{"formula": "PdO2", "sg": "Pnnm", "case": "temperature: 600, doping: 21", "xc": "r2SCAN meta-GGA", "electron conductivity effective mass at n = 10²¹ cm⁻³ and 600 K [m_0]": 1.88, "n-type Fermi surface complexity factor Nv*K* (10²¹ cm⁻³, 600 K)": 4.6, "n-type power factor anisotropy at 600 K (best-axis peak over worst-axis value at the same doping)": 1.3, "Nv*K* (p = 10²¹ cm⁻³, T = 600 K)": 5.3, "peak σS² along the most favourable axis relative to σS² along the least favourable axis at equal p-type doping (600 K)": 2.1}
{"formula": "Li3CuTiSe4", "sg": "P-42m, no. 111", "case": "temperature: 600, doping: 21", "xc": "r2SCAN meta-GGA", "electron conductivity effective mass at n = 10²¹ cm⁻³ and 600 K [m_0]": 2.27, "n-type Fermi surface complexity factor Nv*K* (10²¹ cm⁻³, 600 K)": 1.1, "doping-optimised n-type power factor along the most favourable axis at 600 K for a 10 fs scattering time [μW/(cm K²)]": 22.8, "hole conductivity effective mass at p = 10²¹ cm⁻³ and 600 K [m_0]": 2.19, "Nv*K* (p = 10²¹ cm⁻³, T = 600 K)": 1.3, "maximum p-type power factor along the best axis at 600 K (τ = 10 fs) [μW/(cm K²)]": 32.0}